First-principles data

According to r2SCAN meta-GGA, SrAl3Si (No. 107) has a product of resistivity and electron mean free path along the least favourable axis of 36.3 ×10⁻¹⁶ Ω m².
At the r2SCAN meta-GGA level, Pd2Bi (No. 36) shows a product of resistivity and electron mean free path along the least favourable axis of 29.9 ×10⁻¹⁶ Ω m².
According to r2SCAN meta-GGA, NbWIr6 (No. 187) has a product of resistivity and electron mean free path along the least favourable axis of 14.5 ×10⁻¹⁶ Ω m².
At the r2SCAN meta-GGA level, SrNiPuS3 (No. 63) shows a product of resistivity and electron mean free path along the least favourable axis of 531 ×10⁻¹⁶ Ω m² and a current spin polarization of 100 %.
At the r2SCAN meta-GGA level, Ca5PtGa2 (I4/mcm) shows a product of resistivity and electron mean free path along the least favourable axis of 36.1 ×10⁻¹⁶ Ω m².
According to r2SCAN meta-GGA, Y2Pd3CuGa4 (No. 115) has a product of resistivity and electron mean free path along the least favourable axis of 16.4 ×10⁻¹⁶ Ω m².
According to r2SCAN meta-GGA, LaEuPd2As2 (No. 164) has a product of resistivity and electron mean free path along the least favourable axis of 337 ×10⁻¹⁶ Ω m².
According to r2SCAN meta-GGA, Ca2MgZn3Ga4 (P-4m2) has a product of resistivity and electron mean free path along the least favourable axis of 16.3 ×10⁻¹⁶ Ω m².
According to r2SCAN meta-GGA, CaY2Al (No. 71) has a product of resistivity and electron mean free path along the least favourable axis of 58.2 ×10⁻¹⁶ Ω m².
At the r2SCAN meta-GGA level, MnPd2Au6 (C2/m) shows a product of resistivity and electron mean free path along the least favourable axis of 17.5 ×10⁻¹⁶ Ω m².
According to r2SCAN meta-GGA, RhIrPt2 (No. 25) has a product of resistivity and electron mean free path along the least favourable axis of 6.41 ×10⁻¹⁶ Ω m².
At the r2SCAN meta-GGA level, Nb2VRu9 (No. 123) shows a product of resistivity and electron mean free path along the least favourable axis of 7.46 ×10⁻¹⁶ Ω m².
At the r²SCAN+rVV10 level, ThSbTe (P4/nmm) shows a product of resistivity and electron mean free path along the least favourable axis of 160 ×10⁻¹⁶ Ω m².
At the r2SCAN meta-GGA level, La2Ag6Al3 (P-62m) shows a product of resistivity and electron mean free path along the least favourable axis of 26.5 ×10⁻¹⁶ Ω m².
According to r2SCAN meta-GGA, PdPt6Al (No. 123) has a product of resistivity and electron mean free path along the least favourable axis of 8.24 ×10⁻¹⁶ Ω m².
According to r2SCAN meta-GGA, Y2Mn4Co3C3 (No. 15) has a product of resistivity and electron mean free path along the least favourable axis of 77.0 ×10⁻¹⁶ Ω m².
At the r2SCAN meta-GGA level, Ba8Ag2AuN (No. 10) shows a product of resistivity and electron mean free path along the least favourable axis of 57.4 ×10⁻¹⁶ Ω m² and a current spin polarization of -3 %.
At the r2SCAN meta-GGA level, Sc6As3P2Se (No. 12) shows a product of resistivity and electron mean free path along the least favourable axis of 39.2 ×10⁻¹⁶ Ω m².
At the r2SCAN meta-GGA level, Zr2CoPTe (No. 194) shows a product of resistivity and electron mean free path along the least favourable axis of 388 ×10⁻¹⁶ Ω m².
According to r2SCAN meta-GGA, Cu7Ag2Au2 (No. 2) has a product of resistivity and electron mean free path along the least favourable axis of 11.7 ×10⁻¹⁶ Ω m².
At the r2SCAN meta-GGA level, Ca7Ga3N2 (No. 65) shows a product of resistivity and electron mean free path along the least favourable axis of 41.9 ×10⁻¹⁶ Ω m².
According to r2SCAN meta-GGA, Sc6PTe5 (C2/m) has a product of resistivity and electron mean free path along the least favourable axis of 44.8 ×10⁻¹⁶ Ω m² and a current spin polarization of -72 %.
According to r2SCAN meta-GGA, La8CuIn2 (No. 12) has a product of resistivity and electron mean free path along the least favourable axis of 39.9 ×10⁻¹⁶ Ω m².
At the r2SCAN meta-GGA level, CaLa2Mg (No. 123) shows a product of resistivity and electron mean free path along the least favourable axis of 36.6 ×10⁻¹⁶ Ω m².